DFT results

Crystal, Symmetry, Case, Method, Remark, Result, experiment
LiCdC12, "P6/mmm, No. 191", "Hg_Cd, 1/4 substitution", MACE-MPA-0 (machine-learned potential), -, ΔE_sub 0.21 eV, -
ordered Ni2Ge0.5Si0.5, "Pmn21, No. 31", -, DFT (r2SCAN), doubtful: it includes the strain energy of another functional's geometry, E_form -0.38 eV/atom, -
ordered AgBr0.25Cl0.25I0.5, "I4mm, No. 107", "isolated sheet, number of layers: 1", vdW-DF-C09, -, cleaving energy 0.37 J/m2, -
TaNb3AsP3, Cm, "neutral P-on-Nb antisite (site 1 of 3), 24-atom cell", optB88-vdW, -, density of states within about 0.4 eV of the Fermi energy 0.397 states/eV per atom, -
Zr2N2S, P63/mmc, "(11-20) surface, 3.6 Å film", DFT-LDA, -, surface energy 1.66 J/m2, -
orthorhombic CsPbBr3, Pnma, "(010) surface, 6.8 Å film", DFT (PBEsol), -, electron affinity χ 2.43 eV, -
rhombohedral Bi, "R-3m, No. 166", "(0001) surface, film thickness 19.2 Å", DFT (PBEsol), doubtful: it includes the strain energy of another functional's geometry, surface energy 0.28 J/m2, Bi (phase not stated): mean surface energy = 0.5 J/m² (513 K)
TaRuNiAl, "P4mm, No. 99", "(110) surface, film thickness 10.7 Å", DFT (PBE), -, surface energy 1.87 J/m2, -
LaAgPbSb, "P4/nmm, No. 129", "Zn_Ag, 1/8 substitution", DFT (PBE), -, density of states within about 0.4 eV of the Fermi energy 0.556 states/eV per atom, -
MnPtAs, "F-43m, No. 216", "(110) surface, film thickness 4.2 Å", DFT (PBEsol), -, mean distance to the closest neighbouring atom 2.488 Å; geometric slab thickness excluding atomic radii 2.128 Å; minimum distance between any two atoms 2.481 Å, -
CdZn5S4Te2, Cm, -, PBE+D3(BJ), doubtful: it includes the strain energy of another functional's geometry, E_form -0.63 eV/atom, -
ordered CdTe0.5Se0.5, "P-4m2, No. 115", -, PBE+D3(BJ), -, G_Hill 12.82 GPa; Young's modulus (Voigt–Reuss–Hill average) 35.04 GPa; energy relative to the composition-weighted average of CdTe and CdSe in their F-43m forms 12.96 meV/atom; isotropic Poisson ratio (VRH) 0.367; polycrystalline longitudinal sound velocity 3.300 km s⁻¹; S-wave velocity of the polycrystalline material 1.512 km s⁻¹, -